With r2SCAN, we obtain for Ca2RhPdSn4 [Amm2] an unscreened Drude plasma energy of 4.54 eV, a lowest unscreened intraband plasma energy over electric-field directions of 4.06 eV, a lowest bulk plasmon energy of 13.38 eV, a fraction of incident sunlight absorbed by an opaque specimen of 45 %, a luminous transmittance of a 10 nm thick film of 30 % and an energy width ΔE of the hyperbolic window of 0.00 eV. Calculations on Sn2Ac5O12 [C2/m] with r2SCAN yield a Sn 5p electron count per atom (filled states) of 0.9, a tin 5p band centre (filled states only, Fermi level at zero) of -3.23 eV, an O 2p electron count per atom (filled states) of 4.9 and an oxygen 2p band centre (filled states only, Fermi level at zero) of -1.37 eV.